Crystal  Space group  Functional  Remark  Energy of mixing from NbAu6Ni and NbAu6Zn in the P4/mmm structure [meV/atom]
NiZnAu12Nb2  I4/mmm  DFT (PBEsol)  doubtful: the cell and its end members may not have kept one structure  -2.142